DFT results

We ran r2SCAN on cleavage along the (10-10) plane of BN [P6_3mc] (hexagonal wurtzite, split between atomic layers originally 1.47 Å apart, B and N in both surface layers) and found that its tensile stress across the cleavage plane when rigidly opened by 0.15 Å is 56.7 GPa, its tensile stress across the cleavage plane when rigidly opened by 0.3 Å is 78.7 GPa, its tensile stress across the cleavage plane when rigidly opened by 0.41 Å is 82.5 GPa, its tensile stress across the cleavage plane when rigidly opened by 0.45 Å is 82.2 GPa, its tensile stress across the cleavage plane when rigidly opened by 0.6 Å is 75.8 GPa and its tensile stress across the cleavage plane when rigidly opened by 0.8 Å is 60.0 GPa.

We ran r2SCAN on (111) cleavage through a layer of interstitial B in Al [Fm-3m] (1 B per 4 primitive in-plane unit cells (planar density 3.63 × 10¹⁴ cm⁻²), electrically neutral cell, fracture plane between layers initially 2.30 Å apart) and found that its tensile stress across the cleavage plane when rigidly opened by 0.25 Å is 10.8 GPa, its tensile stress across the cleavage plane when rigidly opened by 0.45 Å is 14.4 GPa, its tensile stress across the cleavage plane when rigidly opened by 0.61 Å is 15.1 GPa, its tensile stress across the cleavage plane when rigidly opened by 0.65 Å is 15.1 GPa, its tensile stress across the cleavage plane when rigidly opened by 0.9 Å is 13.8 GPa and its tensile stress across the cleavage plane when rigidly opened by 1.4 Å is 8.90 GPa.